Computed values

| Crystal | Space group | System | Functional | Result |
|---|---|---|---|---|
| Mg2CdZnSe4 | R-3m | - | MACE-MPA-0 (machine-learned potential) | volume 21.2 Å³/atom |
| hexagonal Hf₃Al₃C₅ | P6₃/mmc, hexagonal | biaxially strained by +1% in the (101̄0) plane | r²SCAN | lattice constant c 27.62 Å; density 8.505 g/cm³; mean distance to the nearest neighbour 2.128 Å; shortest distance from C to its first shell of neighbours 1.917 Å; longest distance from C to its first shell of neighbours 2.363 Å; strain normal to the (10-10) plane -0.460 % |